{"formula": "Nb₂CN", "sg": "P6̄m2", "case": "neutral nitrogen vacancy (site 1 of 2), supercell of 48 atoms", "xc": "DFT (r2SCAN)", "mean outward shift of the defect site's first shell of neighbours [Å]": 0.031, "largest shift of a host atom [Å]": 0.035}
{"formula": "Cu2ZnSnO4", "sg": "C2/m", "case": "neutral Zn vacancy, 32-atom cell", "xc": "DFT (r2SCAN)", "mean outward shift of the defect site's first shell of neighbours [Å]": 0.180, "largest shift of a host atom [Å]": 0.210}
{"formula": "CdHg2SeTe2", "sg": "I-4m2", "case": "neutral Hg-on-Te antisite, 30-atom cell", "xc": "DFT (r2SCAN)", "mean outward shift of the defect site's first shell of neighbours [Å]": -0.013, "largest shift of a host atom [Å]": 0.919}
{"formula": "In₂GaAl₃Sb₆", "sg": "P4̄m2", "case": "neutral indium vacancy, supercell of 24 atoms", "xc": "DFT (r2SCAN)", "mean outward shift of the defect site's first shell of neighbours [Å]": -0.205, "largest shift of a host atom [Å]": 0.226}
{"formula": "CrPO₅", "sg": "Cc", "case": "neutral phosphorus vacancy, supercell of 28 atoms", "xc": "DFT (r2SCAN)", "mean outward shift of the defect site's first shell of neighbours [Å]": 0.195, "largest shift of a host atom [Å]": 0.325}
{"formula": "BaSr₇Ti₈O₂₄", "sg": "Pm3̄m", "case": "neutral strontium vacancy (site 3 of 3), supercell of 40 atoms", "xc": "DFT (r2SCAN)", "mean outward shift of the defect site's first shell of neighbours [Å]": 0.075, "largest shift of a host atom [Å]": 0.075}
{"formula": "V₄CrCo", "sg": "P4/mmm", "case": "neutral cobalt on the chromium site, supercell of 24 atoms", "xc": "DFT (r2SCAN)", "mean outward shift of the defect site's first shell of neighbours [Å]": 0.015, "largest shift of a host atom [Å]": 0.028}
{"formula": "WPt6Ni", "sg": "P4/mmm", "case": "neutral Pt vacancy (next to 8 Pt and 4 W), 32-atom cell", "xc": "DFT-PBEsol", "mean outward shift of the defect site's first shell of neighbours [Å]": -0.069, "largest shift of a host atom [Å]": 0.087}
{"formula": "ZrS₂I₂", "sg": "P1̄", "case": "neutral iodine vacancy (site 2 of 2), supercell of 30 atoms", "xc": "r²SCAN+D3(BJ)", "mean outward shift of the defect site's first shell of neighbours [Å]": 0.247, "largest shift of a host atom [Å]": 0.269}
{"formula": "Ba4SSe3", "sg": "R-3m", "case": "neutral Ba vacancy (next to 3 S and 3 Se), 32-atom cell", "xc": "DFT (r2SCAN)", "mean outward shift of the defect site's first shell of neighbours [Å]": 0.175, "largest shift of a host atom [Å]": 0.202}
{"formula": "SnSi₅", "sg": "P3m1", "case": "neutral tin vacancy (site 2 of 2), supercell of 36 atoms", "xc": "DFT (r2SCAN)", "remark": "doubtful: a label or description may not fit the structure that was computed", "mean outward shift of the defect site's first shell of neighbours [Å]": -0.725}
{"formula": "PtAgF₆", "sg": "R3̄", "case": "neutral platinum vacancy, supercell of 32 atoms", "xc": "DFT (r2SCAN)", "mean outward shift of the defect site's first shell of neighbours [Å]": 0.313, "largest shift of a host atom [Å]": 0.400}